First-principles data

crystal & space group & system & theory & calculated smallest direct gap [eV] \\
\hline
Ag$_{2}$SnS$_{2}$Se & No. 36 & (100) face, 12.2 Å film & HISS+SOC & 2.274 \\